Calculations on CoCu6 [R-3m] with r2SCAN (remark: doubtful: it includes the strain energy of another functional's geometry) yield a heat of formation of 0.0 eV per atom. Calculations on TaTiW4 [C2/m] (uniaxially strained by -1.6% along [010]) with PBEsol yield a volume of 16 Å³ per atom.